DFT results

Formula	Symmetry	System	Theory	Electron affinity (EA) [eV]
TlTaF6	R-3m	(11-20) surface, 7.8 Å film	HSE	3.08
Al2Ga3N2Sb3 (010)	Cm	t_film = 7.7 Å	DFT-LDA	4.03
AlHg2AgSe4 (100)	I-42m	t_film = 9.0 Å	GGA-PBEsol	4.64
Pb3Zn2S2Te3	Cm	(010) surface, 8.2 Å film	r²SCAN+rVV10	3.83